{"formula": "Ni-site Sn at the (011) twin boundary in NiSi (MnP structure type)", "case": "one segregated atom for every 0.66 nm² of boundary", "xc": "r²SCAN", "remark": "not checked against measurements", "change in ideal work of separation per segregant atom, Rice-Wang thermodynamic model, segregant remaining at its as-fractured site (negative if embrittling) [eV]": -2.86, "ΔW_sep (solute at its as-cleaved surface site) [J/m2]": -0.69, "solute segregation energy to the free surface of NiSi, substitutional bulk reference, no migration to another surface site after cleavage (negative favours segregation) [eV]": -3.80}
{"formula": "Rh(hfac)(ads) + H(ads) → Rh(ads) + Hhfac(ads) on Rh(100)", "case": "Hhfac: hexafluoroacetylacetone (enol), hfac: hexafluoroacetylacetonate", "xc": "rev-vdW-DF2", "Rh–O distance in the transition state, breaking bond [Å]": 2.62, "O···H distance in the TS geometry (bond making) [Å]": 1.44, "magnitude of the imaginary vibrational wavenumber at the saddle point, slab kept rigid [cm^-1]": 988, "net charge on the adsorbate at the saddle point (Bader partitioning) [e]": -0.82, "change in forward activation energy on including zero-point energy [eV]": -0.07}
{"formula": "Gd,F-codoped polar orthorhombic Hf0.5Zr0.5O2 (Pca2₁) with Gd on 12.5% of cation sites and F on 6.25% of anion sites", "case": "zero stress, single Hf14Zr14Gd4O60F4 SQS cell, homogeneous polarization switching with polar and spacer layers interchanged", "xc": "LDA", "remark": "the same calculation in r2SCAN+rVV10 missed its lab check; real films switch at far lower fields", "intrinsic Ec from the steepest slope of the path (forward) [MV/cm]": 13.0, "backward intrinsic coercive field (maximum-slope estimate from the switching path) [MV/cm]": 6.7}
{"formula": "4H-silicon carbide", "sg": "P6_3mc", "case": "Mg–Cl defect pair (MgSi–ClC), 4H host, defect with charge +1 and Cs point-group symmetry", "xc": "r²SCAN", "remark": "the structure may be metastable in r2SCAN", "mean Mg–C distance (defect Mg to 3 C neighbours) [Å]": 2.012, "net integrated spin magnetization [μB]": 0}
{"formula": "gaseous Pt(CO)3(CNMe)", "case": "name: tricarbonyl(methyl isocyanide)platinum", "xc": "G0W0@ωB97X-D3(BJ)//ωB97X-D3(BJ)", "remark": "not checked against measurements", "EB of occupied level 7 (numbered from the HOMO, degenerate levels grouped) [eV]": 16.4, "EB of occupied level 8 (numbered from the HOMO, degenerate levels grouped) [eV]": 16.9, "EB of occupied level 9 (numbered from the HOMO, degenerate levels grouped) [eV]": 18.6, "EB of occupied level 10 (numbered from the HOMO, degenerate levels grouped) [eV]": 18.9, "EB of occupied level 11 (numbered from the HOMO, degenerate levels grouped) [eV]": 19.0, "EB of occupied level 12 (numbered from the HOMO, degenerate levels grouped) [eV]": 25.4}
{"formula": "beta-silicon nitride", "sg": "P6_3/m", "case": "H–Ti defect pair (H_i–Ti_Si), total spin moment of 0 μB in the +1 charge state and 1 μB in the 0 charge state, with a metastable structure in the 0 charge state", "xc": "HISS", "remark": "this method missed its lab check", "transition level ε(+/0) measured from the VBM [eV]": 2.90, "transition level ε(+/0) measured down from the CBM [eV]": 3.72}
{"formula": "amorphous In-Ga oxide (In:Ga = 1:1)", "case": "108 O atoms, defect-free, quenched sample 6", "xc": "HSE06 on r2SCAN geometries", "remark": "such values missed their lab check; a learned potential made the glass", "overall mean magnitude of the ¹⁷O NMR quadrupolar coupling C_Q [MHz]": 4.10, "average magnitude of C_Q(¹⁷O) for the 74 O atoms bonded to 3 metals [MHz]": 4.82, "average magnitude of C_Q(¹⁷O) for the 34 O atoms bonded to 4 metals [MHz]": 2.54}
{"formula": "α-alumina", "sg": "R-3c", "case": "Y–Hf defect pair (YAl–HfAl), charge +1, atom: Hf with 6 O at 1.99 to 2.09 Å, part of the defect", "xc": "r²SCAN", "ground-state q_Bader(Hf) [e]": 2.60}
{"formula": "bare Pt(111)", "case": "ordered monolayer of the amine C6H7N (R-NH2 → RNH2*, R = phenyl), 4.28 molecules per nm², 2 per cell", "xc": "optB88-vdW on rev-vdW-DF2 geometries", "remark": "this kind of calculation missed its lab check; such changes were mostly too negative; noisy by about 0.05 eV; not every molecule is bonded to the surface", "work function shift relative to the uncoated surface [eV]": -2.01}
{"formula": "vanadium aluminum carbide (V2AlC)", "sg": "P6_3/mmc", "case": "oxygen trapped by the vanadium vacancy, O adjacent to 3 Al and 1 V, including the cost of creating the V vacancy, relative to gas-phase O2 and pure vanadium", "xc": "PBEsol on rescaled r2SCAN geometries", "remark": "not checked against measurements", "heat of solution without zero-point correction [eV]": 0.42, "energy of solution corrected for zero-point vibrations using r2SCAN frequencies [eV]": 0.46}
{"formula": "a single Al adatom at a close-packed step of Ag(100)", "xc": "transition-state theory on RPBE with r2SCAN+rVV10's prefactor", "remark": "the same calculation in r2SCAN+rVV10 missed its lab check on barriers", "single-path rate of adatom descent at the step via the hopping mechanism at 25 °C [s⁻¹]": 9.2, "single-path rate of adatom descent at the step via the hopping mechanism at 100 °C [s⁻¹]": 2200, "single-path rate of adatom descent at the step via the hopping mechanism at 250 °C [s⁻¹]": 1.2e+06, "single-path rate of adatom descent at the step via the hopping mechanism at 400 °C [s⁻¹]": 3.7e+07}
{"formula": "diamond (carbon)", "case": "substitutional Mo dopant (MoC), charge 0, spin 1, about Td symmetry, nucleus: C with 4 C at 1.54 to 1.56 Å, 2.96 Å from the atom with the most spin, mean of 12 alike", "xc": "HSE06", "smallest-magnitude principal component of the carbon-13 HFC tensor [MHz]": -0.73, "intermediate-magnitude principal value of the ¹³C hyperfine tensor [MHz]": -0.83, "largest-magnitude principal value of the ¹³C hyperfine tensor [MHz]": 1.30, "core-polarization contribution to the ¹³C isotropic hyperfine coupling constant [MHz]": 0.14}
{"formula": "atomic H adsorbed on Mo(110) precovered with 2.3 (EtCp) per nm²", "case": "1.75 nm² cell", "xc": "rev-vdW-DF2", "d(H_ads–Mo_surf), shortest [Å]": 1.91}
{"formula": "cobalt monosilicide (CoSi)", "sg": "P2_13", "case": "V_Si–He complex, He coordinated by 7 Co and 6 Si", "xc": "r²SCAN", "He LVM energy (lowest of 3 modes, fixed host) [meV]": 66, "second-lowest of the three local vibrational mode energies of He (host atoms fixed) [meV]": 66, "highest vibrational mode energy ħω of He (host atoms fixed) [meV]": 76}
{"formula": "Ti2CN", "sg": "I4_1/amd", "case": "vacancy-mediated Nb diffusion, alloy with ordered site occupancy, diffusing atom at a Ti lattice site, forming a pair with a missing Ti atom", "xc": "PBEsol on r2SCAN geometries", "remark": "not checked against measurements; activation energies built on it missed their lab check", "activation energy for migration in the [100] direction [eV]": 4.82, "upper bound on the migration barrier for three-dimensional diffusion [eV]": 5.51, "highest transition-state energy among the impurity hops, referenced to the ground-state impurity–vacancy complex [eV]": 4.82}
{"formula": "Al(CH3CH(CH2)CH3)Cl2/Ni2Al3(10-11) (Al-terminated)", "xc": "rev-vdW-DF2", "remark": "this method missed its lab check on binding energies", "ΔG_ads (harmonic approximation, 200 °C, 10 Pa) [eV]": -1.10, "ΔG_ads (harmonic approximation, 300 °C, 10 Pa) [eV]": -0.81, "ΔG_ads (harmonic approximation, 400 °C, 10 Pa) [eV]": -0.54}
{"formula": "magnesium oxide (MgO)", "case": "Mg-site Zn (ZnMg), charge +1, spin 1/2, about D2h symmetry, nucleus: O with 6 Mg at 2.09 to 2.12 Å, 3.01 Å from the atom with the most spin, mean of 4 alike", "xc": "DD-PBE0 on HSE06 geometries", "¹⁷O isotropic hyperfine coupling constant [MHz]": -0.68, "anisotropic part b of the ¹⁷O hyperfine interaction (A∥ = a_iso + 2b) [MHz]": -1.59, "CQ(¹⁷O) [MHz]": -0.35, "site spin magnetisation (Voronoi-cell integration) [electrons]": 0.008}
{"formula": "alpha-quartz GeO2", "sg": "P3121", "case": "Al on Ge's site next to N on O's site, charge 0, spin 1, about C1 symmetry, nucleus: Al with 3 O at 1.70 to 1.71 Å and 1 N at 1.97 Å, part of the defect, 1.97 Å from the atom with the most spin", "xc": "DD-PBE0 on HSE06 geometries", "e²qQ/h of ²⁷Al [MHz]": 17.8, "site spin magnetisation (Voronoi-cell integration) [electrons]": -0.002}
{"formula": "cubic Y2O3", "sg": "Ia-3", "case": "Zn on Y's site, charge -2, spin 1/2, on the Y site with 6 O at a mean 2.28 Å, about C1 symmetry, nucleus: O with 1 Zn at 2.00 Å and 3 Y at 2.24 to 2.29 Å, 2.0 Å from the atom with the most spin", "xc": "HSE06", "remark": "this charge is never the stable one", "atomic p spin population ρp (PAW sphere) [electrons]": 0.032}
{"formula": "H2 on ruthenium(10-15) with a chd precoverage of 1.8 per nm²", "case": "1.69 nm² cell, chd: 1,3-cyclohexadiene", "xc": "RPBE//rev-vdW-DF2", "remark": "the same calculation in rev-vdW-DF2 missed its lab check on clean surfaces; an adsorbed state may be short-lived; it may split as it lands; the clean surface's cell may differ in width", "change in adsorption energy relative to the clean surface (positive = weaker binding) [eV]": 0.08}
{"formula": "NiHCl adspecies on the Al termination of NiAl(100)", "xc": "optB88-vdW//rev-vdW-DF2", "remark": "the same calculation in rev-vdW-DF2 missed its lab check", "ΔE_form with Ni(s) and HCl(g) as reference states [eV]": -3.03}
{"formula": "Ru2Al3", "sg": "I4/mmm", "case": "vacancy-mediated Ir diffusion, occupying the Al lattice site, associated with a missing Al atom", "xc": "PBEsol on r2SCAN geometries", "remark": "not checked against measurements; the host rearranges differently round the pair and the lone vacancy; in the lowest pair an atom of Ru has filled the Al vacancy and left its own site empty", "impurity–vacancy binding energy (positive if attractive) [eV]": 0.83}
{"formula": "gas-phase dissociative electron attachment e⁻ + Ti(NMe2)3(SMe) → Ti(NMe2)3⁻ + SMe", "xc": "ωB97M-V//ωB97X-D3(BJ)", "remark": "not checked against measurements; a ground state's spin is unsure", "0 K thermochemical threshold energy [eV]": 3.20}
{"formula": "SiO2 on Si(001) under 1.5% biaxial tension", "case": "O atom (bonded to 2 Si at 1.63 Å with an angle of 151°; 6.0 Å from the defect's centre; 5.0 Å into the amorphous SiO2 from the other interface) at interstitial H (charge +1; 4.7 Å into the amorphous SiO2 from the interface) in a stack", "xc": "HSE06", "remark": "one small model of the interface", "ground-state O partial charge from intrinsic atomic orbitals [e]": -0.92}